DFT results

an isolated pair of neutral V and Ba atoms (lowest electronic state found, relative to the separate atoms) was studied in scalar-relativistic PBE0 (remark: not checked against measurements), where its interaction energy (0.7 Å apart) equals 637.1 eV, its interaction energy (0.8 Å apart) equals 400.5 eV, its interaction energy (0.9 Å apart) equals 259.8 eV, its interaction energy (1 Å apart) equals 166.9 eV, its interaction energy (1.1 Å apart) equals 108.3 eV and its interaction energy (1.2 Å apart) equals 72.02 eV. An O atom (bonded to 1 In, 1 Ga and 1 Zn; 3.38 Å from the defect) at interstitial H (charge -1; as a hydroxyl; nearest metals Ga at 2.3 Å, Zn at 2.4 Å, In at 2.6 Å, Zn at 2.9 Å and In at 3.0 Å) in amorphous InGaZnO4 of low density (4.75 g/cm³) was studied in r²SCAN (remark: not checked against measurements; a learned potential made the glass; metals trap two of the electrons, and in HSE06 such forms are almost never as stable as charge +1; without the cell's charged background, about 0.2 eV higher per unit of positive charge; with the core hole its sign may differ), where its initial-state O 1s binding-energy shift (relative to its element's mean in the defect-free film) equals -0.12 eV and its initial-state O 1s binding-energy shift (relative to the same atom without the defect) equals -0.27 eV. Within r²SCAN, Al₅W intermetallic [#182] (remark: not checked against measurements) is found to have a squared Drude plasma energy (along a) of 17.6 eV² and a squared Drude plasma energy (along c) of 13.7 eV². the ligand-exchange equilibrium [Fe(H₂O)₆]³⁺ + C₆H₅O₃⁻ ⇄ [Fe(C₆H₅O₃)(H₂O)₄]²⁺ + 2 H₂O in aqueous medium (ligand, in any protonation state: maltolate) was studied in LC-ωPBE-D3(BJ)/SMD//B3LYP-D4 with no outer waters (remark: the same calculation in ωB97M-V/SMD missed its lab check; the method's mean absolute error on like measurements is 8.8 log units), where its log10 of the binding constant at 25 °C equals 30.6. the step CoH* + H* ⟶ H₂* + Co* on the mixed Co/Si-terminated CoSi(100) slab was studied in r2SCAN+rVV10//rev-vdW-DF2 (remark: this method puts whole depositions too far uphill; the energy of spin polarization is rev-vdW-DF2's; the slab's lower magnetic state isn't used), where its reaction energy (each species adsorbed separately) equals 0.24 eV. An O atom (bonded to 1 Si at 1.61 Å and 1 Sb at 1.96 Å with an angle of 151°; bonded to the added Sb; 0.1 Å into the amorphous SiO2 from the Si0.75Ge0.25/SiO2 interface at the channel's lower face) at a Si dangling bond (backed by two Ge and one O) with Sb in place of the Si (charge 0; at the Si0.75Ge0.25/SiO2 interface at the channel's lower face) in a stack of HfO₂/SiO₂ on strained Si₀.₇₅Ge₀.₂₅(001) lattice-matched in plane to Si was studied in HSE06 ΔSCF (remark: atoms' shifts narrowly missed their lab check; one small model of the interface; the alloy is an ordered stand-in), where its core-level O 1s binding-energy shift (relative to the mean line inside the amorphous SiO2 on the channel's upper face without the defect) equals -2.04 eV. Within harmonic transition-state theory on r2SCAN+rVV10//rev-vdW-DF2, Si₂H₆(a) + I(a) → SiH₃SiH₂(a) + HI(a) on tetragonal MoSi₂(112) (Si-terminated) (remark: the same calculation in rev-vdW-DF2 missed its lab check on barriers) is found to have a log10 of the forward rate constant in s⁻¹ (200 °C, per site at unit coverages) of 1.0, a log10 of the forward rate constant in s⁻¹ (300 °C, per site at unit coverages) of 2.9, a log10 of the forward rate constant in s⁻¹ (400 °C, per site at unit coverages) of 4.2 and a log10 of the backward rate constant in s⁻¹ (300 °C, per site at unit coverages) of 8.3. the reaction W(N(CH3)2)* → W(CH3NCH2)* + H* on W(110) was studied in optB88-vdW//rev-vdW-DF2 (remark: the same calculation in rev-vdW-DF2 missed its lab check), where its activation barrier from the adsorbed reactant equals 0.74 eV.